Simulation summary

Q: What does r2SCAN meta-GGA give for O_i in a melt-quenched a-InGaZnO4 model, dT/dt = -270 K/ps during the quench (charge -2, as an oxide ion, with O bonded to Ga at 1.89 Å, Ga at 1.91 Å, Zn at 1.94 Å) (remark: a learned potential made the glass)?
A: The ω_max of the defect (harmonic, host fixed) is 615 cm^-1 and the net charge on that O (Bader partitioning) is -1.32 e.